First-principles data

compound  space group  case  functional  remark  result
trigonal arsenic  P3̄m1  -  rVV10  -  density of states within about 0.4 eV of the Fermi level 0.153 states/eV per atom; highest zone-centre vibration of the computed cell 278.6 cm⁻¹
HfTiB4  P6/mmm  1 + 1 superlattice  LDA  doubtful: the average over energy may be far from the value at the Fermi level itself, and can even change the other way  density of states within about 0.4 eV of the Fermi level 0.122 states/eV per atom
rhombohedral Cu₅NiSn₃Sb₃  R3  -  r2SCAN  -  density of states within about 0.4 eV of the Fermi level 0.383 states/eV per atom; highest zone-centre vibration of the computed cell 227.2 cm⁻¹; energy of mixing from Ni2SnSb and Cu2SnSb in the P-6m2 structure -0.238 meV/atom
tetragonal ZrTiMnPd  P4mm  -  BEEF-vdW  -  density of states within about 0.4 eV of the Fermi level 0.823 states/eV per atom
trigonal TiMo₃S₂Se₆  P3m1  -  rVV10  -  density of states within about 0.4 eV of the Fermi level 0.171 states/eV per atom; shear modulus (Hill average) 26.48 GPa; Young's modulus (Hill average) 67.37 GPa; elastic constant C11 153.9 GPa; elastic constant C12 47.93 GPa; elastic constant C13 13.63 GPa
monoclinic BaHfP₂  C2/m  -  optPBE-vdW  -  density of states within about 0.4 eV of the Fermi level 0.191 states/eV per atom
hexagonal V₃AlC₂  P6₃/mmc  -  HSE06  -  density of states within about 0.4 eV of the Fermi level 0.349 states/eV per atom; shear modulus (Hill average) 169.4 GPa; Young's modulus (Hill average) 405.4 GPa; elastic constant C11 449.4 GPa; elastic constant C12 94.06 GPa; elastic constant C13 129.2 GPa
tetragonal ScIn  P4/mmm  -  PBEsol  -  density of states within about 0.4 eV of the Fermi level 0.858 states/eV per atom